{"formula": "VN/o-ZrO2/VN stack in short circuit ((001)-oriented Pca2_1 film, V-terminated (111) electrodes)", "case": "8 cation planes thick, rock-salt VN strained to fit the film, abrupt single-domain model, polarization counted from cubic fluorite", "xc": "LDA on r²SCAN+rVV10 geometries", "remark": "the same calculation in r2SCAN+rVV10 missed its lab check; the electrode is strained by up to 5.0%; includes any change in the interface's bonding", "electron barrier change ΔΦn upon polarization switching (away from the electrode minus toward it) [eV]": -0.20}
{"formula": "Si–H bond scission by HF(aq) in the SiH2(SiH3)–H cluster model of Si", "case": "3 further explicit waters, etchant at 1 mol/L, direct path with no adduct", "xc": "LC-ωPBE-D3(BJ)/SMD//B3LYP-D4", "remark": "this method missed its lab check", "Gibbs free energy of activation ΔG‡ at 25 °C for the greatest climb from the reactants or any previously reached minimum [kJ mol⁻¹]": 90.6, "log10 of the pseudo-first-order Eyring rate constant per bond in s⁻¹ at 25 °C and 1 mol/L etchant": -3.1}
{"formula": "clean W(110)", "case": "Ga atom (in CH3Ga; bonded to C, and to 4 W of the surface) of reacted GaMe3 (split into CH3Ga (on W) and 2 × CH3 (on W)), coverage 0.88 per nm²", "xc": "r²SCAN ΔSCF on r²SCAN+rVV10 geometries", "remark": "its lab check passed, but had no case like this; its calibration, in a metal, may not carry over; other products may be lower", "Fermi-referenced Ga 2p3/2 XPS binding energy calibrated to a single measured peak [eV]": 1115.75}
{"formula": "adsorbed SiI3CH3 on Si-terminated tetragonal MoSi2(112)", "xc": "optB88-vdW//rev-vdW-DF2", "remark": "the same calculation in rev-vdW-DF2 missed its lab check on binding energies", "Gibbs adsorption energy within the harmonic approximation at 200 °C and 10 Pa [eV]": 0.46, "Gibbs adsorption energy within the harmonic approximation at 300 °C and 10 Pa [eV]": 0.73, "Gibbs adsorption energy within the harmonic approximation at 400 °C and 10 Pa [eV]": 0.99}
{"formula": "InGaZnO4", "sg": "P2/m", "case": "Ag on Ga's site, Ga and Zn ordered in rows, charge +1, spin 1/2, about Cs symmetry, nucleus: O with 1 Ag at 1.97 Å and 3 In at 2.23 to 2.37 Å, 3.09 Å from the atom with the most spin", "xc": "r²SCAN on HSE06 geometries", "eQV_zz/h at the ¹⁷O nucleus [MHz]": -7.50, "spin density integrated over the atom's Voronoi cell [electrons]": 0.010}
{"formula": "Cu2O", "sg": "Pn-3m", "case": "As on O's site", "xc": "HSE", "remark": "not checked against measurements", "ZPL of the conduction-band-to-defect transition (initial charge state 0) [eV]": 1.47, "reorganization energy for electron capture by the q = 0 defect [eV]": 0.68, "average phonon energy for electron capture in charge state 0 [meV]": 14, "classical electron capture barrier ΔEb (initial charge 0) [eV]": 0.23, "luminescence peak if a centre of charge 0 captures an electron radiatively [eV]": 0.79, "free-to-bound emission linewidth at 300 K (electron capture in charge state 0) [eV]": 0.45}
{"formula": "Si-Br bond breaking on halogen-etched silicon with H2O as the attacking species (SiH2(SiH3)-Br cluster, aq.)", "case": "3 further explicit waters, in pure water, associative path", "xc": "LC-ωPBE-D3(BJ)/SMD//B3LYP-D4", "remark": "this method missed its lab check; rough, as its top isn't a saddle", "Gibbs free energy of activation ΔG‡ at 25 °C for the greatest climb from the reactants or any previously reached minimum [kJ mol⁻¹]": 24.5, "log₁₀(k_TST/s⁻¹) per bond (pure H₂O, 25 °C)": 8.5}
{"formula": "atomic F overlayer on the Co-Si co-terminated (100) face of CoSi", "case": "1.17 nm² cell", "xc": "optB88-vdW//rev-vdW-DF2", "remark": "not checked against measurements", "adlayer formation energy per adsorbate at 0.9/nm², with gas-phase F2 as the reference state [eV]": -3.90, "adlayer formation energy per adsorbate at 2.6/nm², with gas-phase F2 as the reference state [eV]": -3.90, "adlayer formation energy per adsorbate at 5.1/nm², with gas-phase F2 as the reference state [eV]": -3.85}
{"formula": "bare, unpassivated (001) surface of the C54 polymorph of TiSi2", "case": "As atom (in AsH2; bonded to 2 H, and to Si and Ti of the surface) of reacted AsH3 (split into AsH2 (on Si and Ti) and H (on Si and Ti)), coverage 0.64 per nm²", "xc": "RPBE ΔSCF on r²SCAN+rVV10 geometries", "remark": "its lab check passed, but had no case like this; the thin slab distorts; the surface is metastable, as it has a lower form; its calibration, in a metal, may not carry over; other products may be lower", "Fermi-referenced As 3d5/2 XPS binding energy calibrated to a single measured peak [eV]": 41.82}
{"formula": "Mg-doped m-HfO2 (P21/c), 3.12 cat% Mg, with 1.56% compensating O vacancies", "case": "clamped to the polar phase's (001) plane at +3% biaxial strain, in its own lowest orientation, one quasi-random Hf31MgO63 cell", "xc": "GGA-PBEsol", "remark": "not checked against measurements", "pseudocubic short-axis length [Å]": 5.077, "intermediate pseudocubic lattice parameter [Å]": 5.166, "longest pseudocubic lattice parameter [Å]": 5.377}
{"formula": "the gas-phase ion-pair formation e⁻ + W(CO)4(CNMe) → W(CO)3(CNMe)⁻ + CO⁺ + e⁻", "case": "CNMe: methyl isocyanide", "xc": "ωB97M-V//ωB97X-D3(BJ)", "remark": "not checked against measurements", "minimum energy thermochemically required for the reaction at 0 K [eV]": 14.60}
{"formula": "one Nb atom on a free-standing pristine HfS2 monolayer with the octahedral 1T structure", "xc": "r²SCAN+rVV10", "remark": "this method missed its lab check; may not be converged", "depth of the deepest binding site below the free-atom energy (positive if bound) [eV]": 4.44, "saddle-point energy for passing through, measured from the free-atom limit [eV]": -1.34, "relative energy of the deepest site (zero: Nb atom in its bulk) [eV]": 2.32, "transition-state energy of through-layer migration, bulk niobium as reference [eV]": 5.42}
{"formula": "vacuum-separated ZrO2 (001) slab containing 5 cation planes and constructed from the non-centrosymmetric orthorhombic structure (space group Pca2_1)", "case": "polar axis c, bare, faces named by its polarization as cut", "xc": "PBEsol on r²SCAN+rVV10 geometries", "remark": "not checked against measurements; the film left that phase as it relaxed, and what it became depends on the search", "slab energy in excess of the bulk crystal divided by the total area of both surfaces [J/m^2]": 1.712, "excess energy over the monoclinic bulk crystal (space group P21/c) [meV per cation]": 622.6, "vacuum level of the positively polarized surface relative to the negatively polarized surface [eV]": -0.20}
{"formula": "hydroxylated α-cristobalite SiO2(101) (single silanols, 4.9 OH/nm²)", "case": "surface O atom (bonded to Si, and to Al of the adsorbate; 0.3 Å below the adsorbate-free surface's top heavy atom) beside the adsorbed product of the step O-H* + AlMe2Cl → O-AlMeCl* + CH4, coverage 0.61 per nm²", "xc": "r²SCAN on r²SCAN+rVV10 geometries", "remark": "the product may have lower forms", "Bader effective charge of oxygen in the ground state [e]": -1.63, "Bader charge of O with the core hole (hole charge included) [e]": -0.89}
{"formula": "Si–N bond scission by NH4⁺/HF2⁻ in water for the SiF3-N(SiH3)2 cluster model of silicon nitride", "case": "3 further explicit waters, etchant at 1 mol/L, its parts already together, associative path", "xc": "ωB97M-V/SMD//B3LYP-D4", "remark": "this method missed its lab check", "Gibbs free energy of the fourth transition state (Si-N bond cleavage) relative to the separated reactants at 25 °C [kJ mol⁻¹]": -50.8, "relative Gibbs energy of the post-reaction complex (25 °C, separated reactants as zero) [kJ mol⁻¹]": -71.5}
{"formula": "a free-standing (112) film of 8 cation layers cut from tetragonal (P42/nmc) HfO2", "case": "indexed on a 3.6 × 3.6 × 5.2 Å cell, with 1 × (O replaced by 2 Cl) on each face per 36 Å² cell", "xc": "LDA on r²SCAN+rVV10 geometries", "remark": "not checked against measurements", "E(parent bulk) − E(monoclinic P21/c bulk) [meV per cation]": 114.6}
{"formula": "H-transfer step from adsorbed CH3C(C)C to the Ni(111) surface, CH3C(C)C* → CH2C(C)C* + H*", "xc": "rev-vdW-DF2", "remark": "this method missed its lab check", "activation energy from the adsorbed reactant [eV]": 1.32}
{"formula": "tetragonal tin(II) oxide", "case": "scandium atom occupying a tin lattice site, in the growth that favours it most, with chemical potentials relative to the elements of -5.4 eV for Sc and 0 eV for Sn", "xc": "r²SCAN+rVV10 with HSE06 band edges + a hydrogenic model with r²SCAN's band mass", "remark": "an unsure finite-size correction; not checked against measurements", "formation energy in the 0 charge state with the Fermi level at the valence band maximum [eV]": 2.01}
{"formula": "In2O3 (amorphous)", "case": "In atom (bonded to 5 O at 2.05 to 2.44 Å), defect-free, quenched sample 4", "xc": "r²SCAN", "remark": "such values missed their lab check, which had only other elements; a learned potential made the glass", "¹¹⁵In C_Q [MHz]": 151, "electric-field-gradient (EFG) asymmetry η": 0.14}
{"formula": "niobium(IV) oxide", "sg": "I4_1/a", "xc": "rev-vdW-DF2", "mean atomic volume [Å³/atom]": 11.7}
{"formula": "the gas-phase reaction RhCp(C2H4)2 → RhCp(C2H4) + C2H4", "xc": "CCSD(T)//PBE0-D3(BJ)", "remark": "not checked against measurements", "bond dissociation energy at 298 K (as an enthalpy) [kJ mol⁻¹]": 173.2}
{"formula": "Ca-substituted polar orthorhombic Hf0.5Zr0.5O2 with Ca on 3.12% of cation sites and 1.56% of the O sites vacant to compensate it", "case": "(111) film at -2% biaxial strain, one quasi-random Zr16Hf15CaO63 cell, uniform polarization reversal with oxygen crossing the cation planes, through Pbcm", "xc": "GGA-PBEsol", "remark": "the same calculation in r2SCAN+rVV10 missed its lab check; real films switch at far lower fields", "intrinsic coercive field from max. dE/dP along the path, forward switching [MV/cm]": 16.7, "intrinsic Ec from the steepest slope of the path (backward) [MV/cm]": 19.6}
{"formula": "dissociation of SnBr3I into SnBr2I and Br in the gas phase", "xc": "PBE0-D3(BJ)//ωB97X-D3(BJ)", "remark": "not checked against measurements", "0 K bond dissociation energy [eV]": 2.88}
{"formula": "Ga vacancy with added 3 H near the interface of amorphous SiO2 on amorphous InGaZnO4 (model 2)", "case": "2.4 Å into the amorphous InGaZnO4 from interface 1", "xc": "HSE", "remark": "one site in one model; a metastable level; the glass itself may hold the carrier; includes a wider rearrangement of the stack; this method missed its lab check", "+2/+1 CTL referenced to the VBM of amorphous InGaZnO4 [eV]": 1.92}
{"formula": "aluminium bromide", "sg": "P2_1/c", "xc": "optB88-vdW//rev-vdW-DF2", "remark": "on a k-mesh that can miss the band edges", "calculated VBM–CBM gap [eV]": 3.84}
{"formula": "the Ca adatom on Al-terminated I4/mmm Al4Ca(101)", "case": "ideal cut, lowest-energy termination", "xc": "PBEsol + transition-state theory with r²SCAN vibrations", "remark": "the same calculation in r2SCAN missed its lab check on pure metals' adatoms; a lower path may exist; this ideal face wouldn't be stable in equilibrium", "log10 of the single-defect diffusivity in the [010] direction in cm² s⁻¹ at 300 °C": -13.8}
{"formula": "diamond (carbon)", "case": "hydrogen interstitial defect, charge -1, no free-carrier scattering, 1e20 defects/cm³", "xc": "r²SCAN + T-matrix and Boltzmann transport", "remark": "this method missed its lab check on dopants that give free carriers", "lattice contribution to the thermal conductivity at 200 K [W/m·K]": 2160, "lattice contribution to the thermal conductivity at 400 K [W/m·K]": 811, "lattice contribution to the thermal conductivity at 600 K [W/m·K]": 606}
{"formula": "Si dangling bond (backed by three O) with B in place of the Si near the interface of SiO2 on Si0.75Ge0.25(110) strained to Si", "case": "4.3 Å into the amorphous SiO2 from interface 2", "xc": "r²SCAN", "remark": "one site in one model; shallow levels aren't counted", "stable charge state across the Si0.75Ge0.25 band gap [e]": 0.00}
{"formula": "isolated Ru adatom on Cu(100) with 25% Al in the top layer", "xc": "transition-state theory on RPBE with r²SCAN+rVV10's prefactor", "remark": "not checked against measurements; a lower route may have been missed; the added element's arrangement is assumed; the prefactor is assumed, and may be tenfold off", "single-path rate of place exchange between adatom and surface atom at 25 °C [s⁻¹]": 15, "single-path rate of place exchange between adatom and surface atom at 100 °C [s⁻¹]": 2800, "single-path rate of place exchange between adatom and surface atom at 250 °C [s⁻¹]": 1.1e+06, "single-path rate of place exchange between adatom and surface atom at 400 °C [s⁻¹]": 3.1e+07}
{"formula": "gaseous IF⁻", "case": "doublet, anion of: iodine monofluoride", "xc": "ωB97X-D3(BJ)", "r(I-F) [Å]": 2.353}
{"formula": "solid B3N3H12 (SMILES [BH2-]1[NH2+][BH2-][NH2+][BH2-][NH2+]1)", "case": "molecular crystal, space group Pbcm, 4 formula units per primitive cell", "xc": "r²SCAN-D4//rev-vdW-DF2", "remark": "the same calculation in rev-vdW-DF2 missed its lab check on differences between like compounds", "energy of sublimation in the static-lattice approximation [kJ mol⁻¹]": 116.3, "enthalpy change on sublimation at 298 K [kJ mol⁻¹]": 111.7, "dispersion component (D4) of the static energy of sublimation [kJ mol⁻¹]": 31.0}
{"formula": "Cl/Si0.5Ge0.5(100)-(2×1) (two Cl per dimer, one on each atom)", "case": "reaction Cl* + Si2H6 → SiH3* + SiH3Cl, 1.22 nm² cell, gas at 10 Pa", "xc": "transition-state theory on r²SCAN+rVV10", "remark": "this method missed its lab check on sticking probabilities; a lower, reacted state exists; one random arrangement of the alloy; with estimated vibrations", "log10 of the prefactor of the reaction from the adsorbed state in s⁻¹ at 250 °C": 11.1, "log10 of the rate constant from the adsorbed state in s⁻¹ at 250 °C": -5.6}